Simulation summary

| crystal | case | theory | remark | quadrupole coupling C_Q of ¹⁷O [MHz] |
|---|---|---|---|---|
| a-InGaZnO4 model prepared by cooling at 3 K/ps | O atom (bonded to 2 In, 1 Ga and 1 Zn; to 2 In and 1 Ga without the defect; 3.02 Å from the defect) at interstitial H (charge -1; as a hydroxyl; nearest metals Zn at 2.4 Å, Ga at 2.5 Å, In at 2.6 Å, In at 2.7 Å and Zn at 3.0 Å) | LAK on r2SCAN geometries | such values missed their lab check; a learned potential made the glass; it may ionize in a larger cell; metals trap two of the electrons, and in HSE06 such forms are almost never as stable as charge +1; includes a lasting rearrangement of the glass; the sign means little, as η is near 1 | 2.06 |